First-principles data

| formula | system | functional | remark | result |
|---|---|---|---|---|
| S–Sc pair (neutral atoms, isolated) | lowest electronic state found, spin-unrestricted | scalar-relativistic Hartree-Fock | unlike r2SCAN's | net number of unpaired spins at a separation of 0.2 Å 5; net number of unpaired spins at a separation of 0.4 Å 3; net number of unpaired spins at a separation of 0.45 Å 3; net number of unpaired spins at a separation of 0.5 Å 3; net number of unpaired spins at a separation of 0.8 Å 5; net number of unpaired spins at a separation of 1.1 Å 3 |
| Ga–Os pair (neutral atoms, isolated) | lowest electronic state found, spin-unrestricted | scalar-relativistic r2SCAN | - | net number of unpaired spins at a separation of 0.35 Å 1; net number of unpaired spins at a separation of 0.4 Å 1; net number of unpaired spins at a separation of 0.45 Å 1; net number of unpaired spins at a separation of 0.5 Å 1; net number of unpaired spins at a separation of 0.6 Å 1; net number of unpaired spins at a separation of 0.7 Å 1 |
| an isolated pair of neutral Tc and Hg atoms | lowest electronic state found, spin-unrestricted | scalar-relativistic ωB97M-V | unlike r2SCAN's | net number of unpaired spins at a separation of 0.8 Å 1; net number of unpaired spins at a separation of 1.5 Å 1; net number of unpaired spins at a separation of 2 Å 3 |
| homonuclear pair of neutral ruthenium atoms in isolation | lowest electronic state found, spin-unrestricted | scalar-relativistic r2SCAN | spin-contaminated, so the true ground state's may differ | net number of unpaired spins at a separation of 0.45 Å 2 |
| Mg–Ba pair (neutral atoms, isolated) | lowest electronic state found, spin-unrestricted | scalar-relativistic r2SCAN | spin-contaminated, so the true ground state's may differ | net number of unpaired spins at a separation of 0.7 Å 2; net number of unpaired spins at a separation of 1.1 Å 2; net number of unpaired spins at a separation of 3.5 Å 0.00 |
| Rh–Bi pair (neutral atoms, isolated) | lowest electronic state found, spin-unrestricted | scalar-relativistic MP2 | unlike r2SCAN's | net number of unpaired spins at a separation of 1.5 Å 0.00; net number of unpaired spins at a separation of 2.4 Å 0.00 |
| Al–Mn pair (neutral atoms, isolated) | lowest electronic state found, spin-unrestricted | scalar-relativistic Hartree-Fock | unlike r2SCAN's | net number of unpaired spins at a separation of 0.3 Å 2; net number of unpaired spins at a separation of 0.7 Å 2; net number of unpaired spins at a separation of 0.8 Å 2; net number of unpaired spins at a separation of 0.9 Å 4; net number of unpaired spins at a separation of 1 Å 4; net number of unpaired spins at a separation of 1.1 Å 4 |
| Li–Nb pair (neutral atoms, isolated) | lowest electronic state found, spin-unrestricted | scalar-relativistic r2SCAN | - | net number of unpaired spins at a separation of 0.35 Å 2; net number of unpaired spins at a separation of 0.4 Å 2; net number of unpaired spins at a separation of 0.45 Å 2; net number of unpaired spins at a separation of 0.5 Å 2; net number of unpaired spins at a separation of 0.6 Å 0.00; net number of unpaired spins at a separation of 0.7 Å 0.00 |
| Cr–Mo pair (neutral atoms, isolated) | lowest electronic state found, spin-unrestricted | scalar-relativistic ωB97M-V | unlike r2SCAN's | net number of unpaired spins at a separation of 0.5 Å 2 |
| Ru–Ag pair (neutral atoms, isolated) | lowest electronic state found, spin-unrestricted | scalar-relativistic LDA | unlike r2SCAN's | net number of unpaired spins at a separation of 0.7 Å 1; net number of unpaired spins at a separation of 1.5 Å 1; net number of unpaired spins at a separation of 1.6 Å 1 |
| C–Ti pair (neutral atoms, isolated) | lowest electronic state found, spin-unrestricted | scalar-relativistic r2SCAN | - | net number of unpaired spins at a separation of 1.2 Å 0.00; net number of unpaired spins at a separation of 1.3 Å 0.00; net number of unpaired spins at a separation of 1.4 Å 0.00 |
| Xe–W pair (neutral atoms, isolated) | lowest electronic state found, spin-unrestricted | scalar-relativistic r2SCAN | spin-contaminated, so the true ground state's may differ | net number of unpaired spins at a separation of 0.45 Å 0.00; net number of unpaired spins at a separation of 0.6 Å 0.00 |